Calculated properties

Q: What does PBE give for Cu3Sb4S8 [Pm]?
A: The calculated electronic band gap is 0.00 eV.

Q: What does HSE06 give for Hg4SiO4 [I41/a]?
A: The calculated electronic band gap is 1.86 eV.